Calculated properties

near-surface N migration away from the bulk at stepped Ru(10-15), N_sub → N_ads between lowest-energy sites, starting depth ≤ 2.15 Å, weakest-bound of 10 adatoms per cell (9.9 nm⁻²), the rest coadsorbed | rev-vdW-DF2 (remark: not checked against measurements; rough, as the saddle is mainly a motion of other atoms; the saddle leads to a state with another adatom moved) | zero-point energy correction to the barrier -0.04 eV | attempt frequency at 300 °C 9.8e+12 s⁻¹